clean (100) surface of TiN, reaction RuCp2 → C10H9Ru* + H* (by C-H scission, with the H going to the surface's N; RuCp2 = bis(cyclopentadienyl)ruthenium) at a full inhibitor layer of 3-hexyne (bound by hexyne → C6H9* + ½ H2; 2.8 per nm²), less one molecule per cell,, cell footprint 1.78 nm² by r2SCAN+rVV10 -> atoms-in-molecules (AIM) charge of the reacting Ti atom at the transition state 1.90 e, atoms-in-molecules (AIM) charge of the reacting N atom at the transition state -1.73 e, atoms-in-molecules (AIM) charge of the reacting C atom at the transition state -0.47 e, atoms-in-molecules (AIM) charge of the reacting H atom at the transition state 0.35 e